According to DFT-HSE06, KMgSbBr5Cl [P1] has an average bond length from Br to its 2 closest atoms of 2.750 angstrom.